{"compound": "Nb₂InC MAX phase", "observed": "density 8.3 g/cm³, a = 3.17 Å (MAX phase)", "method": "PBEsol", "volumetric mass density [g/cm3]": 8.422, "mean distance to the closest neighbouring atom [angstrom]": 2.380, "a-axis lattice constant [angstrom]": 3.154, "lattice parameter c [angstrom]": 14.31, "mean bond length between the Nb site and its 3 nearest neighbours [angstrom]": 2.171}